Simulation summary

Crystal; Symmetry; Case; Theory; Average volume per atom [Å³ per atom]
orthorhombic SnH3Cl; Cmc21, No. 36; at a pressure of 4 GPa; rVV10; 14.5
tetragonal HfZrGe2As2; P4mm, No. 99; -; HSE12s; 18.5